First-principles data

Formula, Case, Method, Remark, Result
"hydroxylated monoclinic HfO2(-111), with 2.3 terminal OH and 2.3 bridging OH per nm²", "surface Hf atom (bonded to 7 O; 1.6 Å below the adsorbate-free surface's top heavy atom) beside intact adsorbed CO, coverage 0.76 per nm²", HSE06 ΔSCF on r2SCAN+rVV10 geometries, "its lab check passed, but had no case like this; less sure for a transition metal in a compound", Hf 4f7/2 CLS relative to the substrate component 0.34 eV
low-cristobalite SiO2 (101) facet terminated by single silanols at 4.9/nm², "Hf atom (in CHCl2HfO2; bonded to 2 O and 2 Cl, and to 2 O of the surface) of the adsorbed product of the step O-HfCl3* + HCOOH → O-HfCl2(O2CH)* + HCl (earlier: HfCl4 binds at O-H and loses Cl as HCl), coverage 0.61 per nm²", r2SCAN ΔSCF on r2SCAN+rVV10 geometries, not checked against measurements; the product may have lower forms; less sure for a transition metal in a compound, "ΔBE(Hf 4f7/2) vs. gas-phase HfCl4 (reference Hf bonded to 4 Cl) -0.89 eV; Hf 4f7/2 BE shift, initial-state part (reference: Hf bonded to 4 Cl in gas-phase HfCl4) -0.36 eV; Hf 4f7/2 final-state shift (screening part only) vs. Hf bonded to 4 Cl in HfCl4(g) -0.53 eV"